Calculated properties

ωB97M-V/SMD//B3LYP-D4 run on aqueous cleavage of the Ga-O bond of Ga(OH)2(H2O)-OZn(OH)(H2O)2 (a cluster model of an oxide of In, Ga, Zn or Sn, such as IGZO or ITO) by H2O2 (keeping its O-O bond), 3 additional explicit H₂O, etchant at 1 mol L⁻¹, path starting with binding of the new group at the metal center (remark: this method missed its lab check; the change with temperature is unreliable; the metal has fewer neighbors than in many solids, so may react far more easily than its film; the metal may hold too few waters; ωB97M-V's barriers on metals are below measured ones; forms with a further bridge, which can be much lower, were left out) finished: Gibbs free energy of activation ΔG‡ at 80 °C for the greatest climb from the reactants or any previously reached minimum = 55.2 kJ/mol, log10 of the reaction rate per bond in 1/s from the Eyring equation at 80 °C with 1 M etchant = 4.7
ωB97M-V/SMD//B3LYP-D4 run on the aqueous cleavage of the Si-O bond of Si(CH=CH2)(OH)2-OSiH3 (a cluster model of a low-k film or a silane's monolayer) by H3PO4, 3 further explicit waters, etchant at 1 mol/L, associative path (remark: this method missed its lab check; the change with temperature is unreliable) finished: Gibbs free energy of activation ΔG‡ at 80 °C for the greatest climb from the reactants or any previously reached minimum = 98.0 kJ/mol, log10 of the reaction rate per bond in 1/s from the Eyring equation at 80 °C with 1 M etchant = -1.6, Gibbs free energy of activation ΔG‡ at 160 °C for the greatest climb from the reactants or any previously reached minimum = 116.9 kJ/mol, log10 of the reaction rate per bond in 1/s from the Eyring equation at 160 °C with 1 M etchant = -1.1
ωB97M-V/SMD//B3LYP-D4 run on Zn-O bond cleavage in Zn(OH)(H2O)2-OZn(OH)(H2O)2 (a cluster model for In, Ga, Zn or Sn oxides such as IGZO or ITO) by H2PO4⁻ in aqueous solution, 3 additional explicit H₂O, etchant at 1 mol L⁻¹, path starting with binding of the new group at the metal center (remark: this method missed its lab check; the change with temperature is unreliable; the metal has fewer neighbors than in many solids, so may react far more easily than its film; the metal may hold too few waters; ωB97M-V's barriers on metals are below measured ones; forms with a further bridge, which can be much lower, were left out) finished: Gibbs free energy of activation ΔG‡ at 80 °C for the greatest climb from the reactants or any previously reached minimum = 29.6 kJ/mol, log10 of the reaction rate per bond in 1/s from the Eyring equation at 80 °C with 1 M etchant = 8.5, Gibbs free energy of activation ΔG‡ at 160 °C for the greatest climb from the reactants or any previously reached minimum = 31.3 kJ/mol, log10 of the reaction rate per bond in 1/s from the Eyring equation at 160 °C with 1 M etchant = 9.2
ωB97M-V/SMD//B3LYP-D4 run on Si–H oxidation in SiH(SiH3)2–H (Si cluster model) by Br2(aq), microsolvated by 3 additional waters, 1 mol/L etchant, concerted oxidation (remark: this method missed its lab check; the change with temperature is unreliable; rough, as its top isn't a saddle) finished: Gibbs free energy of activation ΔG‡ at 80 °C for the greatest climb from the reactants or any previously reached minimum = 52.1 kJ/mol, log10 of the reaction rate per bond in 1/s from the Eyring equation at 80 °C with 1 M etchant = 5.2
ωB97M-V/SMD//B3LYP-D4 run on the aqueous cleavage of the Si-O bond of Si(OH)2-O in the ring Si(OH)2O(SiH2O)4 (a cluster model of SiO2) by F⁻, 3 further explicit waters, etchant at 1 mol/L, associative path (remark: this method missed its lab check; the change with temperature is unreliable) finished: Gibbs free energy of activation ΔG‡ at 80 °C for the greatest climb from the reactants or any previously reached minimum = 66.7 kJ/mol, log10 of the reaction rate per bond in 1/s from the Eyring equation at 80 °C with 1 M etchant = 3.0
ωB97M-V/SMD//B3LYP-D4 run on the aqueous cleavage of the Si-H bond of SiHF2-H by HF, 3 further explicit waters, etchant at 1 mol/L, associative path (remark: this method missed its lab check; the change with temperature is unreliable) finished: Gibbs free energy of activation ΔG‡ at 80 °C for the greatest climb from the reactants or any previously reached minimum = 63.9 kJ/mol, log10 of the reaction rate per bond in 1/s from the Eyring equation at 80 °C with 1 M etchant = 3.4
ωB97M-V/SMD//B3LYP-D4 run on aqueous cleavage of the Si-O bond of Si(SiH3)3-OH (a cluster model of silicon) by HF2⁻, with 3 extra explicit water molecules and 1 M etchant, via an associative route (remark: this method missed its lab check; the change with temperature is unreliable) finished: Gibbs free energy of activation ΔG‡ at 80 °C for the greatest climb from the reactants or any previously reached minimum = 63.9 kJ/mol, log10 of the reaction rate per bond in 1/s from the Eyring equation at 80 °C with 1 M etchant = 3.4
ωB97M-V/SMD//B3LYP-D4 run on hydrolysis of the Ge–Si bond in the SiGe cluster model Ge(GeH3)2(OH)-SiH3 by H2O in aqueous solution, 3 additional explicit water molecules, pure water, direct pathway without an adduct (remark: this method missed its lab check; the change with temperature is unreliable; ωB97M-V's barriers for Ge and SiGe are far above those from measured etch rates) finished: Gibbs free energy of activation ΔG‡ at 80 °C for the greatest climb from the reactants or any previously reached minimum = 176.2 kJ/mol, log10(k_Eyring/s⁻¹) per bond at 80 °C in pure water = -13.2, Gibbs free energy of activation ΔG‡ at 160 °C for the greatest climb from the reactants or any previously reached minimum = 189.4 kJ/mol, log10(k_Eyring/s⁻¹) per bond at 160 °C in pure water = -9.9
ωB97M-V/SMD//B3LYP-D4 run on neutral hydrolysis of the B-F bond of [BF3-F]⁻ in water, 3 additional explicit water molecules, pure water, direct pathway without an adduct (remark: this method missed its lab check; the change with temperature is unreliable) finished: Gibbs free energy of activation ΔG‡ at 80 °C for the greatest climb from the reactants or any previously reached minimum = 137.5 kJ/mol, log10(k_Eyring/s⁻¹) per bond at 80 °C in pure water = -7.5, Gibbs free energy of activation ΔG‡ at 160 °C for the greatest climb from the reactants or any previously reached minimum = 145.0 kJ/mol, log10(k_Eyring/s⁻¹) per bond at 160 °C in pure water = -4.5
ωB97M-V/SMD//B3LYP-D4 run on aqueous cleavage of the Si-O bond of Si(OH)2-O in the ring Si(OH)2O(SiH2O)2 (a cluster model of strained SiO2) by water, in neat water with 3 additional explicit waters, associative route (remark: this method missed its lab check; the change with temperature is unreliable) finished: Gibbs free energy of activation ΔG‡ at 80 °C for the greatest climb from the reactants or any previously reached minimum = 92.6 kJ/mol, log10(k_Eyring/s⁻¹) per bond at 80 °C in pure water = -0.8, Gibbs free energy of activation ΔG‡ at 160 °C for the greatest climb from the reactants or any previously reached minimum = 107.6 kJ/mol, log10(k_Eyring/s⁻¹) per bond at 160 °C in pure water = 0.0
ωB97M-V/SMD//B3LYP-D4 run on the aqueous cleavage of the Si-Si bond of SiH2(OH)-SiH3 (a cluster model of silicon) by F⁻, 3 further explicit waters, etchant at 1 mol/L, associative path (remark: this method missed its lab check; the change with temperature is unreliable) finished: Gibbs free energy of activation ΔG‡ at 80 °C for the greatest climb from the reactants or any previously reached minimum = 58.2 kJ/mol, log10 of the reaction rate per bond in 1/s from the Eyring equation at 80 °C with 1 M etchant = 4.3
ωB97M-V/SMD//B3LYP-D4 run on wet-etch step in which aqueous F⁻ breaks the Ge-Si bond of the SiGe cluster model GeH2(SiH3)-SiH3, with 3 extra water molecules treated explicitly, 1 mol L⁻¹ etchant, direct pathway involving no adduct (remark: this method missed its lab check; the change with temperature is unreliable; ωB97M-V's barriers for Ge and SiGe are far above those from measured etch rates) finished: Gibbs free energy of activation ΔG‡ at 80 °C for the greatest climb from the reactants or any previously reached minimum = 178.2 kJ/mol, log10 of the reaction rate per bond in 1/s from the Eyring equation at 80 °C with 1 M etchant = -13.5
ωB97M-V/SMD//B3LYP-D4 run on cleavage of the In–P bond by aqueous OH⁻ in the InCl2(H2O)-PH2 cluster model of InP, 3 more waters included explicitly, 1 mol dm⁻³ etchant, proceeds by hydrolysis (remark: this method missed its lab check; the change with temperature is unreliable; the metal has fewer neighbors than in many solids, so may react far more easily than its film; the metal may hold too few waters; ωB97M-V's barriers on metals are below measured ones) finished: Gibbs free energy of activation ΔG‡ at 80 °C for the greatest climb from the reactants or any previously reached minimum = 102.7 kJ/mol, log10 of the reaction rate per bond in 1/s from the Eyring equation at 80 °C with 1 M etchant = -2.3
ωB97M-V/SMD//B3LYP-D4 run on aqueous-phase oxidation of Ge(SiH3)(OH)2-SiH3 (a cluster representing SiGe) at the Ge-Si bond by the HO2⁻ ion, no additional explicit water molecules, 1 M etchant, stepwise oxidation (remark: this method missed its lab check; the change with temperature is unreliable; with so few waters the separated reactants lie too high, so the etchant seems too reactive; ωB97M-V's barriers for Ge and SiGe are far above those from measured etch rates) finished: Gibbs free energy of activation ΔG‡ at 80 °C for the greatest climb from the reactants or any previously reached minimum = 36.0 kJ/mol, log10 of the reaction rate per bond in 1/s from the Eyring equation at 80 °C with 1 M etchant = 7.5
ωB97M-V/SMD//B3LYP-D4 run on aqueous oxidation of the Si-Si bond of SiH2(SiH3)-SiH3 (a cluster model of silicon) by H2O2 with H3O⁺, one-step oxidation mechanism, with 3 additional explicit waters, etchant as a preformed complex at 1 M (remark: this method missed its lab check; the change with temperature is unreliable; probably too high, as this functional overestimates saddles with a long O-O bond) finished: Gibbs free energy of activation ΔG‡ at 80 °C for the greatest climb from the reactants or any previously reached minimum = 149.2 kJ/mol, lg(k/s⁻¹) per bond from Eyring theory at 80 °C and c(preassociated etchant) = 1 mol/L = -9.2
ωB97M-V/SMD//B3LYP-D4 run on aqueous cleavage of the Si-H bond of Si(OSiH3)(SiH3)(OH)-H (a cluster model of silicon with oxygen) by OH⁻, with 3 extra explicit water molecules and 1 M etchant, via an associative route (remark: this method missed its lab check; the change with temperature is unreliable) finished: Gibbs free energy of activation ΔG‡ at 80 °C for the greatest climb from the reactants or any previously reached minimum = 45.2 kJ/mol, log10 of the reaction rate per bond in 1/s from the Eyring equation at 80 °C with 1 M etchant = 6.2
ωB97M-V/SMD//B3LYP-D4 run on reaction of F⁻ with the SiGe oxide cluster model Si(OH)3-OGe(OH)3 that breaks the Si–O bond in aqueous solution, with 3 extra explicit water molecules and 1 M etchant, via an associative route (remark: this method missed its lab check; the change with temperature is unreliable) finished: Gibbs free energy of activation ΔG‡ at 80 °C for the greatest climb from the reactants or any previously reached minimum = 64.1 kJ/mol, log10 of the reaction rate per bond in 1/s from the Eyring equation at 80 °C with 1 M etchant = 3.4
ωB97M-V/SMD//B3LYP-D4 run on aqueous etch step in which HF breaks the Si-N bond of Si(NH2)2-NH in silicon nitride modeled as the ring cluster Si(NH2)2NH(SiH2NH)3, with 3 extra explicit water molecules and 1 M etchant, via an associative route (remark: this method missed its lab check; the change with temperature is unreliable; probably overstates the barrier, as another protonated group would leave first; ωB97M-V's Si-N barriers are far below those from measured etch rates) finished: Gibbs free energy of activation ΔG‡ at 80 °C for the greatest climb from the reactants or any previously reached minimum = 63.2 kJ/mol, log10 of the reaction rate per bond in 1/s from the Eyring equation at 80 °C with 1 M etchant = 3.5
ωB97M-V/SMD//B3LYP-D4 run on rupture of the Si–O linkage of Si(OH)3-OSiH3 (a molecular model of SiO2) on attack by HF together with HCl in water, 1 M pre-complexed etchant, +3 explicit H2O, associative route (remark: this method missed its lab check; the change with temperature is unreliable) finished: Gibbs free energy of activation ΔG‡ at 80 °C for the greatest climb from the reactants or any previously reached minimum = 68.4 kJ/mol, lg(k/s⁻¹) per bond from Eyring theory at 80 °C and c(preassociated etchant) = 1 mol/L = 2.7
ωB97M-V/SMD//B3LYP-D4 run on the aqueous cleavage of the Ge-O bond of GeCl3-OGeH3 (a cluster model of GeO2) by H3PO4, 3 further explicit waters, etchant at 1 mol/L, associative path (remark: this method missed its lab check; the change with temperature is unreliable) finished: Gibbs free energy of activation ΔG‡ at 80 °C for the greatest climb from the reactants or any previously reached minimum = 70.4 kJ/mol, log10 of the reaction rate per bond in 1/s from the Eyring equation at 80 °C with 1 M etchant = 2.4, Gibbs free energy of activation ΔG‡ at 160 °C for the greatest climb from the reactants or any previously reached minimum = 88.7 kJ/mol, log10 of the reaction rate per bond in 1/s from the Eyring equation at 160 °C with 1 M etchant = 2.3
ωB97M-V/SMD//B3LYP-D4 run on aqueous-phase oxidation of Si(OH)3-SnH3 (a cluster representing SiGeSn) at the Si-Sn bond by the HO2⁻ ion, 3 extra explicit H2O, [etchant] = 1 M, multistep oxidation pathway (remark: this method missed its lab check; the change with temperature is unreliable) finished: Gibbs free energy of activation ΔG‡ at 80 °C for the greatest climb from the reactants or any previously reached minimum = 38.1 kJ/mol, log10 of the reaction rate per bond in 1/s from the Eyring equation at 80 °C with 1 M etchant = 7.2
ωB97M-V/SMD//B3LYP-D4 run on aqueous reaction of the OH⁻ ion with Ge(OH)3-NH2 (a model cluster for the oxidised surface of germanium nitride) that breaks the Ge–N bond, with 3 extra explicit water molecules and 1 M etchant, via an associative route (remark: this method missed its lab check; the change with temperature is unreliable) finished: Gibbs free energy of activation ΔG‡ at 80 °C for the greatest climb from the reactants or any previously reached minimum = 39.7 kJ/mol, log10 of the reaction rate per bond in 1/s from the Eyring equation at 80 °C with 1 M etchant = 7.0
ωB97M-V/SMD//B3LYP-D4 run on hydrolysis of the Ge–Sn bond in the GeSn cluster model Ge(OH)3-SnH3 by H2O in aqueous solution, in neat water with 3 additional explicit waters, associative route (remark: this method missed its lab check; the change with temperature is unreliable) finished: Gibbs free energy of activation ΔG‡ at 80 °C for the greatest climb from the reactants or any previously reached minimum = 146.4 kJ/mol, log10(k_Eyring/s⁻¹) per bond at 80 °C in pure water = -8.8, Gibbs free energy of activation ΔG‡ at 160 °C for the greatest climb from the reactants or any previously reached minimum = 160.2 kJ/mol, log10(k_Eyring/s⁻¹) per bond at 160 °C in pure water = -6.4
ωB97M-V/SMD//B3LYP-D4 run on attack of aqueous F⁻ that breaks the Si–Si bond of the SiGe cluster model SiH2(OH)-Si(GeH3)3, with 3 extra explicit water molecules and 1 M etchant, via an associative route (remark: this method missed its lab check; the change with temperature is unreliable) finished: Gibbs free energy of activation ΔG‡ at 80 °C for the greatest climb from the reactants or any previously reached minimum = 50.2 kJ/mol, log10 of the reaction rate per bond in 1/s from the Eyring equation at 80 °C with 1 M etchant = 5.4
ωB97M-V/SMD//B3LYP-D4 run on Y-O bond breaking by H3PO4(aq) in Y2O3 modeled as an YCl2(H2O)-OY(OH)2(H2O) cluster, 3 additional explicit H₂O, etchant at 1 mol L⁻¹, path starting with binding of the new group at the metal center (remark: this method missed its lab check; the change with temperature is unreliable; the metal has fewer neighbors than in many solids, so may react far more easily than its film; the metal may hold too few waters; ωB97M-V's barriers on metals are below measured ones; forms with a further bridge, which can be much lower, were left out) finished: Gibbs free energy of activation ΔG‡ at 80 °C for the greatest climb from the reactants or any previously reached minimum = 48.7 kJ/mol, log10 of the reaction rate per bond in 1/s from the Eyring equation at 80 °C with 1 M etchant = 5.7, Gibbs free energy of activation ΔG‡ at 160 °C for the greatest climb from the reactants or any previously reached minimum = 49.5 kJ/mol, log10 of the reaction rate per bond in 1/s from the Eyring equation at 160 °C with 1 M etchant = 7.0
ωB97M-V/SMD//B3LYP-D4 run on Si-O bond breaking by NH3(aq) in SiO2 modeled as a Si(OH)F2-OSiH3 cluster, with 3 extra explicit water molecules and 1 M etchant, via an associative route (remark: this method missed its lab check; the change with temperature is unreliable) finished: ΔG‡ at 80 °C (maximum rise in G from the reactants or any prior on- or off-path minimum) = 80.7 kJ/mol, log10 of the reaction rate per bond in 1/s from the Eyring equation at 80 °C with 1 M etchant = 0.9
ωB97M-V/SMD//B3LYP-D4 run on aqueous oxidation of the Si-Si bond of SiF-Si at a corner of a ten-atom cage cut from silicon and capped with H, as on a (111) face (a cluster model of silicon) by HO2⁻, 3 extra explicit H2O, [etchant] = 1 M, multistep oxidation pathway (remark: this method missed its lab check; the change with temperature is unreliable) finished: ΔG‡ at 80 °C (maximum rise in G from the reactants or any prior on- or off-path minimum) = 62.6 kJ/mol, log10 of the reaction rate per bond in 1/s from the Eyring equation at 80 °C with 1 M etchant = 3.6
ωB97M-V/SMD//B3LYP-D4 run on aqueous cleavage of the Si-O bond of SiH2(OH)-OSiH3 (a cluster model of hydrogen silsesquioxane) by acid hydrolysis with H3O⁺, with 3 extra explicit water molecules and 1 M etchant, via an associative route (remark: this method missed its lab check; the change with temperature is unreliable; probably too high, as the hydronium must stay beside the bond) finished: Gibbs free energy of activation ΔG‡ at 80 °C for the greatest climb from the reactants or any previously reached minimum = 89.8 kJ/mol, log10 of the reaction rate per bond in 1/s from the Eyring equation at 80 °C with 1 M etchant = -0.4, Gibbs free energy of activation ΔG‡ at 160 °C for the greatest climb from the reactants or any previously reached minimum = 105.5 kJ/mol, log10 of the reaction rate per bond in 1/s from the Eyring equation at 160 °C with 1 M etchant = 0.2
ωB97M-V/SMD//B3LYP-D4 run on cleavage of the Ge–Si bond by aqueous OH⁻ in the Ge(GeH3)2(OH)-SiH3 cluster model of SiGe, with 3 extra explicit water molecules and 1 M etchant, via an associative route (remark: this method missed its lab check; the change with temperature is unreliable; ωB97M-V's barriers for Ge and SiGe are far above those from measured etch rates) finished: Gibbs free energy of activation ΔG‡ at 80 °C for the greatest climb from the reactants or any previously reached minimum = 98.0 kJ/mol, log10 of the reaction rate per bond in 1/s from the Eyring equation at 80 °C with 1 M etchant = -1.6
ωB97M-V/SMD//B3LYP-D4 run on Si–N bond rupture upon HF attack on the silicon nitride model compound Si(OH)3-NHSi(OH)3 in aqueous media, with 3 extra explicit water molecules and 1 M etchant, via an associative route (remark: this method missed its lab check; the change with temperature is unreliable; ωB97M-V's Si-N barriers are far below those from measured etch rates) finished: Gibbs free energy of activation ΔG‡ at 80 °C for the greatest climb from the reactants or any previously reached minimum = 53.4 kJ/mol, log10 of the reaction rate per bond in 1/s from the Eyring equation at 80 °C with 1 M etchant = 5.0
ωB97M-V/SMD//B3LYP-D4 run on attack of OH⁻(aq) that breaks the Ga–O bond of Ga(OH)2(H2O)-OSi(OH)3 (a cluster representing gallium silicate), 3 more waters included explicitly, 1 mol dm⁻³ etchant, proceeds by hydrolysis (remark: this method missed its lab check; the change with temperature is unreliable; the metal has fewer neighbors than in many solids, so may react far more easily than its film; the metal may hold too few waters; ωB97M-V's barriers on metals are below measured ones; forms with a further bridge, which can be much lower, were left out) finished: Gibbs free energy of activation ΔG‡ at 80 °C for the greatest climb from the reactants or any previously reached minimum = 68.0 kJ/mol, log10 of the reaction rate per bond in 1/s from the Eyring equation at 80 °C with 1 M etchant = 2.8
ωB97M-V/SMD//B3LYP-D4 run on hydrolysis of the Ge–Si bond in the SiGe cluster model Ge(OH)2F-SiH3 by H2O in aqueous solution, in neat water with 3 additional explicit waters, associative route (remark: this method missed its lab check; the change with temperature is unreliable; ωB97M-V's barriers for Ge and SiGe are far above those from measured etch rates) finished: Gibbs free energy of activation ΔG‡ at 80 °C for the greatest climb from the reactants or any previously reached minimum = 196.5 kJ/mol, log10(k_Eyring/s⁻¹) per bond at 80 °C in pure water = -16.2, Gibbs free energy of activation ΔG‡ at 160 °C for the greatest climb from the reactants or any previously reached minimum = 210.5 kJ/mol, log10(k_Eyring/s⁻¹) per bond at 160 °C in pure water = -12.4